Computed values

When a (112̄0) slab of rhombohedral ZnSiCS (R3m) (film thickness 8.2 Å) is calculated with PET-OMat-S (machine-learned potential), the γ_surf is 0.72 J/m2. We ran GGA-PBE on neutral scandium on the indium site (ScIn) in trigonal Sc₂InN₃ (P3̄m1) (cell size N_atoms = 36) and found that its computed widest gap in the density of states around EF is 0.605 eV and its computed electronic gap between occupied and empty levels is 0.605 eV. We ran GGA-PBEsol on a neutral missing phosphorus atom (VP) (site 2 of 4) in triclinic ordered Ga₀.₂₅Al₀.₇₅P (P1) (cell size N_atoms = 32) (remark: doubtful: it relaxed to a cell whose proportions differ from the given one's by over 8%) and found that its net spin magnetisation per cell is 0.908 Bohr magnetons and its largest atomic spin magnetic moment is 0.113 Bohr magnetons. When Ga4AlAs5 (Cm) is calculated with GGA-PBE, the harmonic average of the effective mass of holes over crystal directions is 0.076 m0.